First-principles data

The (1 1 -1) surface of AuSi2P3 (Cc) was studied in DFT (r2SCAN), where its E_surf equals 0.69 J m-2.
CaZr(BO3)2 (R-3) was studied in DFT (r2SCAN), where its bulk modulus B equals 122 GPa.
Within r²SCAN+rVV10, Zn3CoS4 (P-43m) (temperature: 300) (remark: without scattering by spins) is found to have a highest principal lattice thermal conductivity (LTC) at 300 K from an r2SCAN phonon BTE calculation of 40.75 W/(m·K), a r2SCAN-BTE orientationally averaged lattice thermal conductivity at 300 K in the isotopically pure limit of 45.25 W/(m·K), an aa component of the lattice thermal conductivity tensor at 300 K (BTE with r2SCAN force constants) of 40.75 W/(m·K), a lattice thermal conductivity along the b axis at 300 K (BTE, r2SCAN) of 40.75 W/(m·K) and a c-axis phonon thermal conductivity κ_ph at T = 300 K (Boltzmann transport equation, r²SCAN meta-GGA) of 40.75 W/(m·K).
Within HSE06+D3, Zn2AsBr (I-42d) is found to have a calculated smallest valence-to-conduction band separation at the same k-point of 2.28 eV, a calculated band-gap energy (incl. SOC) of 2.16 eV, a mass density of 4.89 g/cm^3 and a ΔE vs. competing phases of 42 meV/atom.